Calculated properties

With a mean-field microkinetic model on rev-vdW-DF2 (worse than guessing on published processes), we obtain for thermal ALD of Mo on Mo(110) from MoO2Br2, then CO (doses: 10 Pa for 2 s then 100 Pa for 10 s, with 5 s purges) (remark: this model missed its lab check; saturation is unsure, as dense layers rebuild the surface; no growth of Mo, with solid C favoured; that may be false, as this functional puts deposition too far uphill; not yet steady) a net Mo growth per cycle (300 °C) of 0.00 atoms/nm² and a net Mo growth per cycle (400 °C) of 0.021 atoms/nm².
With a mean-field microkinetic model on r2SCAN+rVV10//rev-vdW-DF2 (worse than guessing on published processes), we obtain for the thermal ALD cycle Mo(CO)6 → purge → SiH2Cl2 → purge for Mo3Si on the Si-terminated (110) surface of Mo3Si (doses: 10 Pa for 2 s then 100 Pa for 10 s, with 5 s purges) (remark: this model missed its lab check; growth from the precursor alone may be false; the model has no sink for the precursor's carbon, so any that stays limits growth; no growth of Mo3Si; that may be false, as this functional puts deposition too far uphill) a net Mo growth per cycle (100 °C) of 0.00 atoms/nm², a net Si growth per cycle (100 °C) of 0.00 atoms/nm², a net Mo growth per cycle (200 °C) of 0.00 atoms/nm², a net Si growth per cycle (200 °C) of 0.00 atoms/nm², a net Mo growth per cycle (300 °C) of 0.0092 atoms/nm² and a net Si growth per cycle (300 °C) of 0.018 atoms/nm².
Calculations on thermally activated (plasma-free) ALD of MoSi<sub>2</sub> on tetragonal MoSi<sub>2</sub>(112) with Si termination, half-cycles in the order MoI<sub>4</sub>, SiH<sub>2</sub>I<sub>2</sub> (doses: 10 Pa for 2 s then 100 Pa for 10 s, with 5 s purges) with a mean-field microkinetic model on RPBE//rev-vdW-DF2 (worse than guessing on published processes) (remark: this model missed its lab check; growth from the precursor alone may be false; some by-products' volatility is assumed; saturation is unsure, as dense layers rebuild the surface; no growth of MoSi2; that may be false, as this functional puts deposition too far uphill) yield a net Mo growth per cycle (100 °C) of 0.00 atoms/nm², a net Si growth per cycle (100 °C) of 0.00 atoms/nm², a net Mo growth per cycle (200 °C) of 0.00 atoms/nm² and a net Si growth per cycle (200 °C) of 0.00 atoms/nm².